tantalum tungsten hafnium carbide TaWHf2C4 in C2/m, no. 12 by PET-OMat-S (machine-learned potential) => enthalpy of formation -0.68 eV atom⁻¹
CdZn3Se2Te2 in R3m, no. 160 by DFT-PBEsol => enthalpy of formation -0.28 eV atom⁻¹